First-principles data

formula  system  theory  remark  shortest Zn-Cu distance [Å]  Bader charge of the Zn solute [e]  expansion normal to the boundary, relative to the clean one [Å]
Zn at the Σ7 (111) twist grain boundary of fcc Cu  substitutional solute on the Cu site, 2.58 atoms nm⁻²  r²SCAN  the solute changed the boundary's structure  2.45  0.23  0.02